| formula | space group | case | functional | result | expt. |
|---|---|---|---|---|---|
| MgZnO2 | P-6m2 | +0.8% uniaxial strain along [0001] | revPBE+D3(BJ) | lowest zone-center optical phonon frequency (negative if imaginary) 194.8 1/cm | - |
| Li1 Rb1 Te2 | P63/mmc | - | MACE-MPA-0 (machine-learned potential) | lowest zone-center optical phonon frequency (negative if imaginary) -32.12 1/cm | - |
| Li2IrOsO6 | R3 | - | PET-OMat-S (machine-learned potential) | lowest zone-center optical phonon frequency (negative if imaginary) 150.3 1/cm | - |
| Ir1 Sn2 | Fm-3m | - | revPBE | lowest zone-center optical phonon frequency (negative if imaginary) 136.7 1/cm | - |
| TaMo | Cmmm | - | PET-OMat-S (machine-learned potential) | lowest zone-center optical phonon frequency (negative if imaginary) 159.8 1/cm | - |
| Al2 N1 P1 | Pmc21 | - | DFT-PBE | lowest zone-center optical phonon frequency (negative if imaginary) 137.1 1/cm | - |
| C1 Ge3 Si2 | I-4m2 | - | SevenNet-l3i5 (machine-learned potential) | lowest zone-center optical phonon frequency (negative if imaginary) 82.55 1/cm | - |
| As1 In6 P4 Sb1 | Cm | - | DFT-PBEsol | lowest zone-center optical phonon frequency (negative if imaginary) 44.19 1/cm | - |
| C1 In2 O1 Ti4 | P-3m1 | - | MACE-MPA-0 (machine-learned potential) | lowest zone-center optical phonon frequency (negative if imaginary) 60.15 1/cm | - |
| Ge1 Sb2 Te4 | - | 2D form | MACE-MPA-0 (machine-learned potential) | lowest zone-center optical phonon frequency (negative if imaginary) 26.83 1/cm | - |
| C1 Hf2 N2 Zr1 | C2 | - | SevenNet-0 (machine-learned potential) | lowest zone-center optical phonon frequency (negative if imaginary) 92.42 1/cm | - |
| PtAgCu3 | R3m | - | EAM (force field) | lowest zone-center optical phonon frequency (negative if imaginary) 41.41 1/cm | - |
| AgAlS2 | P3m1 | +2% uniaxial strain along [1-100] | DFT-PBEsol | lowest zone-center optical phonon frequency (negative if imaginary) 44.36 1/cm; average high-frequency dielectric constant 8.043; zero-frequency electronic refractive index (directional average) 2.836 | unstrained AgAlS2 (chalcopyrite, I-42d): refractive index 2.3 |
| In6Ga2Te3Se5 | Pm | - | MACE-MPA-0+D3(BJ) (machine-learned potential) | lowest zone-center optical phonon frequency (negative if imaginary) 15.70 1/cm | - |
| B12 Th1 | Fm-3m | - | SevenNet-l3i5 (machine-learned potential) | lowest zone-center optical phonon frequency (negative if imaginary) 157.4 1/cm | - |
| Ag1 Fe1 O3 Sr1 | P2/m | - | SevenNet-0 (machine-learned potential) | lowest zone-center optical phonon frequency (negative if imaginary) -143.6 1/cm | - |